Computed values

rhombohedral RbNdS2 [No. 166] by r²SCAN+rVV10 (remark: 4f moments left out) → net magnetic moment μ 0.00 Bohr magnetons per atom
Ti3N2 [P-3m1] by DFT-r2SCAN (remark: the magnetic order is undecided) → net magnetic moment μ 0.11 Bohr magnetons per atom
triclinic KCu7P16 [No. 1] by DFT-r2SCAN → net magnetic moment μ 0.00 Bohr magnetons per atom
MgHfO3 [R-3] by DFT-r2SCAN → net magnetic moment μ 0.00 Bohr magnetons per atom
Cs4RuO4 [C2/m] by DFT-r2SCAN (remark: the magnetic order is undecided) → net magnetic moment μ 0.00 Bohr magnetons per atom
MgGa2S4 [Imma] by DFT-r2SCAN → net magnetic moment μ 0.00 Bohr magnetons per atom
orthorhombic Mn5As4 [No. 36] by DFT-r2SCAN → net magnetic moment μ 0.41 Bohr magnetons per atom
monoclinic Sr3CaHf4O12 [No. 6] by DFT-HSE06 → net magnetic moment μ 0.00 Bohr magnetons per atom
triclinic Zn7Be8PdS16 [No. 1] by DFT-r2SCAN (remark: the magnetic order is undecided) → net magnetic moment μ 0.06 Bohr magnetons per atom
monoclinic Mo7CS16 [No. 8] by r²SCAN+D4 → net magnetic moment μ 0.00 Bohr magnetons per atom
BaTb2MgO5 [Immm] by DFT-r2SCAN (remark: 4f moments left out) → net magnetic moment μ 0.00 Bohr magnetons per atom
orthorhombic Rh4SnSb [No. 26] by DFT-r2SCAN → net magnetic moment μ 0.00 Bohr magnetons per atom
HgCd2Te3 [I-4m2] by r²SCAN+rVV10 → net magnetic moment μ 0.00 Bohr magnetons per atom
orthorhombic YRhGe2 [No. 71] by DFT-r2SCAN → net magnetic moment μ 0.00 Bohr magnetons per atom
La4Ti3O12 [R-3] by HSEsol → net magnetic moment μ 0.00 Bohr magnetons per atom
tetragonal La5PTe4 [No. 139] by DFT-r2SCAN → net magnetic moment μ 0.00 Bohr magnetons per atom